Mg-Y compound Mg₅Y (P4/mmm, tetragonal), (101) face, 16.7 Å thick layer by r²SCAN (remark: doubtful) → density of states within about 0.2 eV of the Fermi level 0.670 states/eV per atom
Sc-Zn-Sn compound Sc₂Zn₂Sn, (100) surface slab, ~10 Å thick, indexed on the ordered crystal's axes by HSE06 → density of states within about 0.2 eV of the Fermi level 0.503 states/eV per atom
ruthenium(III) iodide (P3̄1m, trigonal), two-dimensional (2D) nanosheet, 2 ML by rVV10 → density of states within about 0.2 eV of the Fermi level 1.122 states/eV per atom, largest spin moment on one atom 0.000 μB
Sc-Au compound ScAu₄ (I4/m, tetragonal), (001) face, 8.1 Å thick layer by r²SCAN → density of states within about 0.2 eV of the Fermi level 0.501 states/eV per atom